## PtNi2Ag3O6 (C2/m), (010) surface, 4.5 Å slab
DFT (PBEsol) results
magnetization M: 0.24 μB per atom

## FeNi2, (001)-oriented slab, approx. thickness 9 Å, Pt instead of the outermost Fe
DFT (PBEsol) results
magnetization M: 1.01 μB per atom

## BaUTe4 (C2/m)
PBEsol+SOC results
remark: doubtful
magnetization M: 0.28 μB per atom

## Co5Pd3 (R3m)
DFT (PBEsol) results
magnetization M: 1.20 μB per atom

## FeRhCoGa (F-43m)
DFT (PBEsol) results
magnetization M: 1.20 μB per atom

## FeCo2Si2 (Pmma)
OFR2 results
magnetization M: 0.45 μB per atom

## MnCo5 (P4/mmm)
DFT (PBEsol) results
remark: doubtful
magnetization M: 0.92 μB per atom

## EuVO4, (001)-oriented slab, approx. thickness 11 Å, S instead of the outermost O
DFT (PBEsol) results
remark: doubtful: the k-mesh, or the interpolation on it, may be too coarse
magnetization M: 1.08 μB per atom

## Co5GaBC (Imm2)
DFT (PBEsol) results
magnetization M: 0.27 μB per atom

## Nb2CrRu (P4/mmm), (110) surface, 4.4 Å slab
DFT (r2SCAN) results
magnetization M: 0.45 μB per atom

## LaCr2P2 (I4/mmm)
DFT (LDA) results
magnetization M: 0.34 μB per atom

## CrNiP (Pnma), (010) surface, 5.2 Å slab
DFT (PBEsol) results
remark: not the ground state
magnetization M: 0.82 μB per atom

## Co4Cu3PtNi6 (P1)
DFT (PBEsol) results
magnetization M: 0.74 μB per atom

## Ti2ZrCoRh2 (I4mm)
HSE12 results
magnetization M: 0.06 μB per atom

## NpNi2Ge2 (I4/mmm), (100) surface, 4.0 Å slab
SOGGA results
remark: not the ground state
magnetization M: 0.79 μB per atom

## KFeCl4 (P21/c), (001) surface, 4.9 Å film
DFT (LDA) results
magnetization M: 0.83 μB per atom

## FePt4 (I4/m)
HSE12s results
magnetization M: 1.12 μB per atom

## NpOs2Si2 (I4/mmm), (100) surface, 4.1 Å slab
DFT (r2SCAN) results
remark: doubtful
magnetization M: 0.54 μB per atom

## VPt3S3Se5 (Cm), freestanding sheet, thickness 1 layer
HSE06+D3(BJ) results
magnetization M: 0.08 μB per atom

## USbSe (P4/nmm), (100) surface, 6.1 Å slab
DFT (PBEsol) results
magnetization M: 0.78 μB per atom

## PrFeSi (P4/nmm)
PBEsol+SOC results
magnetization M: 0.62 μB per atom

## Co3Cu4 (I4mm), (100) surface, 6.2 Å slab
r2SCAN+rVV10 results
magnetization M: 0.83 μB per atom

## AgCuF6 (R-3), (10-10) surface, 4.5 Å slab
HISS results
magnetization M: 0.00 μB per atom

## RhCu5, (010) film, about 7 Å thick, with Ni for the outermost Cu
hybrid DFT (HSE06) results
magnetization M: 0.53 μB per atom